{"formula": "C10H10N2O2S", "sg": "Cc", "xc": "r2SCAN+rVV10", "heat of formation [eV per atom]": -0.18}
{"formula": "Cu3Pd2Pt4", "sg": "P3m1", "xc": "r2SCAN meta-GGA", "heat of formation [eV per atom]": -0.06}
{"formula": "KCoIO6", "sg": "P312", "xc": "r2SCAN meta-GGA", "heat of formation [eV per atom]": -0.92}
{"formula": "Ag2Cl6CuNa", "sg": "P1", "xc": "r2SCAN meta-GGA", "heat of formation [eV per atom]": -0.91}